First-principles data

rVV10 predicts that MoTiS2Te2 (P3m1) (+4.5% [11-20]/[0001] shear strain) has a calculated bandgap energy of 0.00 eV.
r2SCAN gives InK4IBr4 (I4/m) an electron effective mass of 0.36 m0.
r2SCAN+SOC predicts that CaSi2Al2 (P4/nmm) has an E_f of -0.18 eV per atom.
r2SCAN gives La2InCuSi2 (lanthanum indium copper silicide) (P-6m2) (lattice fixed to that of La2AgCuSi2) (remark: doubtful: two programs disagree under PBEsol) a ħω_p,c of 1.950 eV and a ρλ along the c-axis of 32.27 10⁻¹⁶ Ω m².